According to HLE17, RuCo8 (I4/mmm) has a DOS within ~0.2 eV of E$_F$ of 0.712 states/eV per atom, a degree of spin polarisation around E$_F$ of -66.85 % and a maximum site-projected spin moment of 1.799 μB.
According to DFT (PBEsol), tetragonal YScPt$_2$Sb$_2$ (P$\bar{4}$m2) has a volume of 22 Å³/atom.
At the evGW0@r²SCAN level, orthorhombic KLiO (Cmce) (+0.75% shear strain between [100] and [010]) shows a calculated minimum vertical band gap of 5.070 eV.
According to HSE06+D3(BJ), monoclinic ZrTeS$_4$ (P2/m) has a calculated minimum vertical band gap of 1.434 eV and a harmonic mean of the directional hole effective masses of 0.190 m0.